DFT results

Mg2CaSb2O8 [P-3, #147] / MACE-MPA-0 (machine-learned potential) / volume 17 A^3/atom
PbSr4Se5 [I4/m, #87] / SOGGA11 / electron effective mass m* 0.41 m_0
ZnPtMg4Ge2 [P-6m2, #187] / PET-OMat-S (machine-learned potential) (remark: without LO-TO splitting) / top zone-centre optical mode 305 cm-1
Cu2In2STe2Se [P1] / PET-MAD-S 1.6 (machine-learned potential) / transverse acoustic velocity vT in polycrystalline form 1.929 km s⁻¹ / Debye temperature derived from elastic moduli 216.5 K